Computed values

* In2Ga2BAs5 (I-4m2): optB88-vdW (remark: doubtful: it includes the strain energy of another functional's geometry) E_form -0.04 eV/atom
* NiAgCu2 (R3m): r2SCAN+rVV10 (remark: doubtful: it includes the strain energy of another functional's geometry) E_form 0.17 eV/atom
* Fe5Pt4Pd (P4/mmm): LDA (remark: doubtful: it includes the strain energy of another functional's geometry) E_form -0.10 eV/atom
* PdAuIn4 (P4/mmm): vdW-DF3-opt2 (remark: doubtful: it includes the strain energy of another functional's geometry) E_form -0.30 eV/atom
* Fe3Co2 (P4/mmm): LDA (remark: doubtful: it includes the strain energy of another functional's geometry) E_form -0.03 eV/atom
* Sc5Sb4Bi (Immm): PBEsol E_form -0.94 eV/atom
* Ca3ZnN (Pm-3m): PET-MAD-S 1.6 (machine-learned potential) E_form -0.59 eV/atom
* HfSeTe (Cm): rVV10 E_form -1.01 eV/atom
* KO3I (P21/m): MACE-MPA-0 (machine-learned potential) E_form -1.14 eV/atom [experiment: formation enthalpy -508.2 kJ/mol (monoclinic, 298 K)]
* PdNi3B2 (Fmm2): vdW-DF (remark: doubtful: it includes the strain energy of another functional's geometry) E_form -0.07 eV/atom
* Ca2AgGa5 (Cmcm): PBEsol E_form -0.43 eV/atom
* ordered LaTe0.5Se0.25S0.25 (P2/m): r²SCAN E_form -2.10 eV/atom